Crystal, Symmetry, System, Functional, Surface energy σ [J m-2]
Ni₄Pd, #139, "(101) facet, thickness t = 10.1 Å", PET-OMat-S (machine-learned potential), 2.08